First-principles data

YNbO4 [P21] by SevenNet-0 (machine-learned potential) => Voigt–Reuss–Hill shear modulus 62.29 GPa, Hill-averaged Young's modulus 163.0 GPa, isotropic Poisson ratio (VRH) 0.308, longitudinal wave speed c$_L$ in a polycrystal 6.428 km s⁻¹, shear sound speed (polycrystalline) 3.383 km s⁻¹, elastic Debye temperature θ$_D$ 485.3 K
hexagonal KHgAs(11-20) surface [P6$_3$/mmc], 6.8 Å thick by PET-MAD-S 1.6 (machine-learned potential) => surface formation energy 0.38 J/m2